DFT results

Compound; System; Theory; Remark; C_Q (e²qQ/h) of ¹⁷O [MHz]; EFG asymmetry parameter η
amorphous InGaZnO4 of low density (4.75 g/cm³); O atom (bonded to 2 In and 1 Ga at 1.88 to 2.19 Å), defect-free, quenched sample 4; r²SCAN; "such values missed their lab check; a learned potential made the glass"; 4.73; 0.19